compound & system & theory & remark & BDE at 0 K [eV] \\
\hline
the gas-phase dissociation MoO(acac)2 → MoO(acac) + acac & acac: acetylacetonato & PBE0-D3(BJ)//ωB97X-D3(BJ) & not checked against measurements; a ground state's spin is unsure & 4.14 \\